First-principles data

optB88-vdW//rev-vdW-DF2 run on Ta(NH)Cl4_ad on N-term. ε-TaN(10-11) (remark: the same calculation in rev-vdW-DF2 missed its lab check; a bond is so stretched that an adsorbate may be little more than its pieces; some starts fell apart, so it may be short-lived) finished: formation energy (reference phases: Ta(s), HCl(g), NH3(g), H2(g)) = -8.89 eV
r²SCAN+rVV10//rev-vdW-DF2 run on Al(CH3)Cl adsorbed on Al/Ir-terminated IrAl(110) (remark: the same calculation in rev-vdW-DF2 missed its lab check) finished: formation energy (reference phases: Al(s), CH4(g), HCl(g), H2(g)) = -2.56 eV
optB88-vdW//rev-vdW-DF2 run on CH2C(CH2)NC on δ-Ni2Si(100), Ni-terminated, in the b < a < c axis setting (remark: the same calculation in rev-vdW-DF2 missed its lab check) finished: formation energy referenced to gas-phase CH4, NH3 and H2 = 4.79 eV
rev-vdW-DF2 run on adsorbed cyclo-C(CH2CH3)CH2CH2CH2CH2 on the (0001) surface of cobalt (remark: this method missed its lab check) finished: formation energy (reference species: CH4(g), H2(g)) = 5.02 eV
DFT-r2SCAN run on chlorine substituting for oxygen in amorphous indium gallium zinc oxide (In:Ga:Zn = 1:3:2), host O site with Ga/In/In/Zn neighbours originally at 1.85/2.06/2.12/2.47 Å, EF at CB minimum, w.r.t. ½Cl2 and ½O2 (remark: a learned potential made the glass; not checked against measurements; one site in one model; includes a lasting rearrangement of the glass) finished: defect formation energy E^f[X^q] for q = -1 = 2.77 eV
HSE06 (relaxed in HSE06) run on substitutional H on an O site in amorphous gallium zinc oxide (Ga/Zn = 1/2), mean over sites, Fermi level at the conduction band minimum, against ½O2 and ½H2 (remark: a learned potential made the glass; not checked against measurements; some of its traps are shallow in r2SCAN, and may ionise in a larger cell) finished: defect formation energy E^f[X^q] for q = -1 = 4.24 eV
RPBE//rev-vdW-DF2 run on SiHCH3 on the Si/Ti-terminated C54 TiSi2(131) surface (a < b < c setting) (remark: the same calculation in rev-vdW-DF2 missed its lab check) finished: formation energy referenced to gas-phase CH4, SiH4 and H2 = -0.48 eV
HISS run on peroxide state of self-trapped holes (charge +2) in amorphous In-Zn oxide with cation ratio In:Zn = 1:3, on atoms within a few Å of an O site at the top of the valence band, originally bonded to Zn at 1.96 Å, Zn at 2.03 Å, In at 2.17 Å, In at 2.18 Å, Fermi level at the conduction band minimum, against the perfect film (remark: a learned potential made the glass; not checked against measurements, and a related check on crystals missed; one site in one model) finished: defect formation energy E^f[X^q] for q = +2 = 3.48 eV
rev-vdW-DF2 run on SiN(C(CH3)(NCH3))(CH3) surface species on ruthenium (10-11) (remark: this method missed its lab check; some starts fell apart, so it may be short-lived) finished: E_form using CH4, NH3, SiH4 and H2 gases as references = 0.30 eV
optB88-vdW//rev-vdW-DF2 run on SiIOC(CH3)(CHC(CH3)(O)) adsorbed on Co/Si-terminated CoSi2(110) (remark: the same calculation in rev-vdW-DF2 missed its lab check) finished: E_f vs. CH4(g), H2O(g), SiH4(g), HI(g) and H2(g) = 1.89 eV
DFT-HSE06 run on interstitial F in a non-crystalline In-Ga-Zn mixed oxide (In:Ga:Zn = 1:1:4 by moles of metal), site where it relaxes to a fluoride ion in the -1 charge state, d(F–Ga) = 2.00 Å, d(F–Zn) = 2.14, 2.50 Å, EF = EC, μ_F = ½E(F2) (remark: a learned potential made the glass; not checked against measurements; one site in one model) finished: defect formation energy E^f[X^q] for q = -1 = -3.09 eV
DFT-r2SCAN run on O at an interstitial site in amorphous Ga-Zn oxide (Ga:Zn = 5:1 at. ratio), at a site where it rests at charge 0 as a peroxide ion, with O bonded to Ga at 1.90 Å, Ga at 2.23 Å, Zn at 2.36 Å, and O bonded to Ga at 1.96 Å, Ga at 2.08 Å, Fermi level at the conduction band minimum, against ½O2 (remark: a learned potential made the glass; not checked against measurements, and a related check on crystals missed; a single hole may be bound too weakly; one site in one model) finished: defect formation energy E^f[X^q] for q = -1 = -0.36 eV
HISS run on F_O in a-In2O3, at an O site with original In–O bond lengths of 2.04, 2.05 and 2.10 Å, EF at the CBM, referenced to ½F2 and ½O2 (remark: a learned potential made the glass; not checked against measurements; one site in one model; may include the glass's own relaxation; the ion has left its site, so it's more like an interstitial near a neutral vacancy) finished: defect formation energy E^f[X^q] for q = -1 = -0.30 eV
DFT-HSE06 run on H interstitial near the nitrided SiO2/4H-SiC interface on the polar (0001) and (000-1) faces, 4.9 Å into the 4H-SiC from interface 1, the Si face, (0001), of 4H-SiC against nitrided SiO2, bonded to 1 C + 1 Si at charge +1, bonded to 2 Si at charge -1, Fermi level at the VBM of 4H-SiC, against H2 molecules (remark: one site in one model; its depth differs with its charge; not checked against measurements) finished: E^f (q = -1) = 4.14 eV
DFT-HSE06 run on oxygen vacancy (V_O) in the vicinity of the SiO2/GaN(1-100) interface, depth 1.4 Å in a-SiO2 from interface 2, 2-fold Si-coordinated site, EF = EV(GaN), O2 molecule as reference (remark: one site in one model; not checked against measurements) finished: E^f (q = +2) = 2.00 eV, E^f (q = +1) = 4.02 eV, E^f (q = 0) = 5.19 eV
rev-vdW-DF2 run on Hf(N(CH3)2)2N adsorbed on Hf/N-terminated HfN(100) (remark: this method missed its lab check) finished: formation energy (reference phases: Hf(s), CH4(g), NH3(g), H2(g)) = -0.07 eV
r²SCAN+rVV10//rev-vdW-DF2 run on CH3NCCH adsorbed on the (100) facet of RuAl with Al as the terminating layer (remark: the same calculation in rev-vdW-DF2 missed its lab check) finished: formation energy referenced to gas-phase CH4, NH3 and H2 = 3.98 eV
HISS run on Hf-site Ti near the a-HfO2/a-SiO2 interface, 0.4 Å into the amorphous HfO2 from interface 2, at a site bonded to 7 O, Fermi level at the VBM of amorphous HfO2, against hcp Ti and hcp Hf (remark: one site in one model; a hybrid's energy for a metal is a doubtful reference; not checked against measurements) finished: E^f (q = 0) = 1.59 eV, E^f (q = -2) = 10.15 eV
optB88-vdW//rev-vdW-DF2 run on CHOH adsorbed on Ir(111) precovered with 11.6 F per nm², 1.03 nm² cell (remark: the same calculation in rev-vdW-DF2 missed its lab check on clean surfaces) finished: formation energy referenced to gas-phase CH4, H2O and H2 = -0.05 eV, weakening of adsorption relative to the clean surface (positive if weaker) = -0.96 eV
rev-vdW-DF2 run on SiI2OH adsorbed on Ru/Si-terminated CsCl-type RuSi(110) (remark: this method missed its lab check) finished: E_form using H2O, SiH4, HI and H2 gases as references = -4.39 eV
RPBE//rev-vdW-DF2 run on CHCHCHCCH adsorbed on Cu(111) (remark: the same calculation in rev-vdW-DF2 missed its lab check) finished: formation energy (reference species: CH4(g), H2(g)) = 8.98 eV
optB88-vdW//rev-vdW-DF2 run on CH3N(C)CH2CH2N(CH2)CH3 adsorbed on Al/Ni-terminated NiAl(110) (remark: the same calculation in rev-vdW-DF2 missed its lab check) finished: formation energy referenced to gas-phase CH4, NH3 and H2 = 6.57 eV
HISS run on one extra H2O molecule (intact or dissociated into two OH groups) in amorphous In-Ga-Zn-O (In:Ga:Zn = 1:3:6), at a site beside a void where it rests at charge 0 as two hydroxyls, with O bonded to Zn at 1.95 Å, Zn at 1.99 Å, Ga at 2.29 Å, and O bonded to Zn at 1.95 Å, Zn at 2.02 Å, Fermi level at the conduction band minimum, against water vapour (remark: a learned potential made the glass; not checked against measurements, and a related check on crystals missed; without dispersion; one site in one model) finished: defect formation energy E^f[X^q] for q = 0 = -0.70 eV
r²SCAN+rVV10//rev-vdW-DF2 run on Zn(N(CH3)2) adsorbed on W(110) (remark: the same calculation in rev-vdW-DF2 missed its lab check) finished: formation energy (reference phases: Zn(s), CH4(g), NH3(g), H2(g)) = 0.74 eV
HSE06 (relaxed in HSE06) run on Cl on O's site in amorphous In-Ga-Zn oxide (In:Ga:Zn = 5:1:6), mean over sites, Fermi level at the conduction band minimum, against ½Cl2 and ½O2 (remark: a learned potential made the glass; not checked against measurements; the sites that gave a value needn't be typical; some sites trap no further electrons; some of its traps are shallow in r2SCAN, and may ionise in a larger cell) finished: defect formation energy E^f[X^q] for q = -1 = 3.26 eV
r²SCAN+rVV10//rev-vdW-DF2 run on CH2C(CH)N adsorbed on Ni/Si-terminated NiSi(010) (axes b < a < c) (remark: the same calculation in rev-vdW-DF2 missed its lab check) finished: formation energy referenced to gas-phase CH4, NH3 and H2 = 3.54 eV
RPBE//rev-vdW-DF2 run on Co(CO) adsorbed on Co/Si-terminated CoSi(100) precovered with 13.7 Si per nm², 1.17 nm² cell (remark: the same calculation in rev-vdW-DF2 missed its lab check on clean surfaces) finished: formation energy (reference phases: Co(s), CH4(g), H2O(g), H2(g)) = 0.93 eV, weakening of adsorption relative to the clean surface (positive if weaker) = -1.04 eV
optB88-vdW//rev-vdW-DF2 run on B(ads) on Mo(110) predosed with Cl to 8.9 atoms per nm², A = 1.12 nm² (remark: the same calculation in rev-vdW-DF2 missed its lab check on clean surfaces; the surface itself rearranges; the layer rearranges into a higher form than its reference, and a lower one may exist; an adsorbed atom has sunk below the surface) finished: formation energy (reference species: BH3(g), H2(g)) = -0.41 eV, weakening of adsorption relative to the clean surface (positive if weaker) = 0.43 eV
DFT-HSE06 run on interstitial fluorine in low-density amorphous InGaZnO4 (5.24 g/cm³), fluoride site in the -1 state, F bound to 2 Zn (1.96, 2.07 Å), EF at the CB edge, ref. ½F2 (remark: a learned potential made the glass; not checked against measurements; one site in one model) finished: defect formation energy E^f[X^q] for q = -1 = -3.43 eV
rev-vdW-DF2 run on C2 adsorbed on Si-terminated ZrSi2(021) (axes c < a < b) (remark: this method missed its lab check) finished: formation energy (reference species: CH4(g), H2(g)) = 3.23 eV
r²SCAN+rVV10//rev-vdW-DF2 run on SiIN(CH3)2(ads) on HfSi(210) (Si-term., b < c < a) (remark: the same calculation in rev-vdW-DF2 missed its lab check; some starts fell apart, so it may be short-lived) finished: E_f vs. CH4(g), NH3(g), SiH4(g), HI(g) and H2(g) = -0.78 eV
r²SCAN+rVV10//rev-vdW-DF2 run on Si-terminated MoSi2(10-11) slab (hexagonal bulk structure) with CH3CC adsorbed (remark: the same calculation in rev-vdW-DF2 missed its lab check) finished: formation energy (reference species: CH4(g), H2(g)) = 3.19 eV